SiH adsorbed on SiCl-precovered Rh(111) with 7.0 SiCl per nm², 1.01 nm² cell / r2SCAN+rVV10//rev-vdW-DF2 (remark: the same calculation in rev-vdW-DF2 missed its lab check on clean surfaces; the slab's lower magnetic state isn't used) / formation energy (reference species: SiH4(g), H2(g)) -2.06 eV / ΔΔE_ads vs. clean surface (positive = weaker binding) -0.05 eV
Cl_i in a-In-Ga-Zn-O (In:Ga:Zn = 1:3:6), at a site where it rests at charge -1 as a chloride ion, with Cl bonded to In at 2.46 Å, Zn at 2.50 Å, Zn at 2.53 Å, Zn at 2.73 Å, Fermi level at the conduction band minimum, against ½Cl2 / r2SCAN (remark: a learned potential made the glass; not checked against measurements; one site in one model) / E_f (q = -1) -1.44 eV
H* on Ru(10-15) with 11.8 pre-adsorbed O* per nm², 1.35 nm² cell / r2SCAN+rVV10//rev-vdW-DF2 (remark: the same calculation in rev-vdW-DF2 missed its lab check on clean surfaces; the search may have missed a lower arrangement of the layer) / ΔEf (vs. H2(g)) -0.18 eV / ΔΔE_ads vs. clean surface (positive = weaker binding) 0.58 eV
Mo(OH)F4 adsorbed on the Mo(110) surface / RPBE//rev-vdW-DF2 (remark: the same calculation in rev-vdW-DF2 missed its lab check) / formation energy taking Mo(s), HF(g), H2O(g) and H2(g) as the reference states -3.20 eV
O-site F dopant in low-density a-InGaZnO4 (5.53 g/cc), at an O site originally bonded to Ga at 1.85 Å, Zn at 1.87 Å, Zn at 1.97 Å, Fermi level at the conduction band minimum, against ½F2 and ½O2 / HSE06 (remark: a learned potential made the glass; not checked against measurements; one site in one model) / E_f (q = +1) -1.38 eV
oxygen vacancy near the Al2O3/Si(001) interface, 6.7 Å into the amorphous Al2O3 from interface 1, the upper (001) face of Si against Al2O3, at a site bonded to 3 Al, Fermi level at the VBM of Si, against O2 molecules / HSE06 (remark: one site in one model; includes a wider rearrangement of the stack; not converged with the cell's size; not checked against measurements) / E_f (q = +1) 5.11 eV
CHCC* on Al/Co-terminated CoAl(110) / optB88-vdW//rev-vdW-DF2 (remark: the same calculation in rev-vdW-DF2 missed its lab check) / formation energy (reference species: CH4(g), H2(g)) 4.43 eV
SiCl2CH2CHCH2 adsorbed at the Si-terminated (011) face of MnP-structured RhSi, with axes b < a < c / RPBE//rev-vdW-DF2 (remark: the same calculation in rev-vdW-DF2 missed its lab check; some starts fell apart, so it may be short-lived) / formation energy referenced to gas-phase CH4, SiH4, HCl and H2 1.47 eV